BaInGeH [P3m1]; r²SCAN; density 5.65 g/cm³; E_hull (compound itself excluded from the hull) -31 meV per atom; atomisation energy per atom 3.24 eV per atom
Bi₂CdS₄ [Fd3̄m]; GGA-PBEsol; static dielectric constant 24